Calculated properties

formula & case & theory & average distance between the defect C atom and 2 neighboring Ga atoms [Å] & total spin magnetic moment [Bohr magnetons] \\
\hline
monoclinic gallium oxide & complex of a Hf-for-Ga substitution and a C-for-O substitution, C1-symmetric configuration at the Ga (CN 6) and O (CN 4) positions, charge -1 & r2SCAN & 1.888 & 0 \\